Simulation summary

optB88-vdW gives TiRuIrAl (P4mm) (external pressure of 9 GPa) a mean atomic volume of 14 Å3/atom.
DFT-PBE predicts that Sn₂BiTaO₆ (Pmm2) has a density ρ of 6.959 g/cc, a nearest-neighbor distance averaged over all atoms of 2.074 Å, a unit-cell edge length a of 3.897 Å, a cell parameter along the b axis of 8.044 Å, a length of lattice vector c of 5.506 Å and a mean bond length between the Sn site and its 8 nearest neighbours of 2.771 Å.
DFT (LDA) gives GaAl₂Sb₂As (Imm2) a mean atomic volume of 26 Å3/atom.
DFT-PBE gives IrPtNi2Si4 (Pm) (+2% biaxial strain in the (100) plane, other dimensions held) a DOS within ~0.2 eV of EF of 0.312 states/eV per atom, an E(ε) − E(0) of 12.46 meV atom⁻¹ and a ⟨σ∥⟩ (tension positive) of 7.019 GPa.